DFT results

LaO6SrTi2 in Pmn2_1, no. 31 / vdW-DF / density of states N(E) averaged over approximately EF ± 0.4 eV: 0.303 states/eV per atom
BaO6PbSn2 in Pmm2, no. 25, neutral Ba on the Pb site, 40-atom cell, from the pure elements / DFT-LDA (remark: doubtful: it includes the strain energy of another functional's geometry) / ΔEf: -4.37 eV
N2S2Sr5 in C2/m, no. 12, (100) surface, 11.3 Å film / r²SCAN+D3(BJ)+SOC (remark: doubtful: it includes the strain energy of another functional's geometry) / specific surface energy: 0.58 J/m2
LuSeO3F in P21/m, (100) surface, 8.5 Å film / HSE06 hybrid DFT / electron affinity χ: 2.59 eV
Ag8BiCa2Sb in P-4m2, no. 115 / OFR2 / density of states N(E) averaged over approximately EF ± 0.4 eV: 0.340 states/eV per atom / formation energy referenced to the F-43m phases of CaAg4Bi and CaAg4Sb: -1.085 meV atom⁻¹
Ni2AgSb4 in C2/m / r2SCAN meta-GGA / density of states N(E) averaged over approximately EF ± 0.4 eV: 0.349 states/eV per atom
Ge9Si5 in Cm / DD-RSH-CAM / calculated max. energy gap near EF: 0.910 eV / calculated HOMO-LUMO gap: 0.910 eV
AgCu3In in P-1, no. 2, (001) surface, 18.2 Å film / GGA-PBEsol / density of states N(E) averaged over approximately EF ± 0.2 eV: 0.324 states/eV per atom
NbMo2Se6, sheet / HISS / ionization potential: 6.08 eV
CSi4Sn in Cm, no. 8, neutral Sn monovacancy (next to 4 Si), 36-atom cell, from the pure elements / r2SCAN meta-GGA / ΔEf: 1.02 eV
platinum diselenide (PtSe2) in R-3m, no. 166, substitutional Rh impurity at the Pt site, 1 in 8 / PET-OMat-S (machine-learned potential) (remark: doubtful: it includes the strain energy of another functional's geometry) / ΔE_sub: 0.02 eV
Si2C in I41/amd, (110) surface, 6.9 Å film / non-SCC DFTB (tight binding) / specific surface energy: 1.81 J/m2
SnTiF6 in C2/c, neutral Sn-on-Ti antisite, 48-atom cell, from the pure elements / r²SCAN+D3(BJ) / ΔEf: 4.69 eV
InSSe2Y in Cm, no. 8 / r²SCAN+D3(BJ) / directionally averaged hole effective mass (harmonic mean): 0.650 m_e / formation energy referenced to the P3m1 phases of YInSe3 and YInS3: 17.40 meV atom⁻¹
CdHgSSe in Cm, no. 8, neutral S monovacancy (site 4 of 4), 32-atom cell, from the pure elements / r2SCAN meta-GGA / ΔEf: 1.91 eV
Ag3MnSe4 in I-42m, no. 121, (100) surface, 8.8 Å film / HSE06 hybrid DFT / largest on-site spin moment: 3.924 μ_B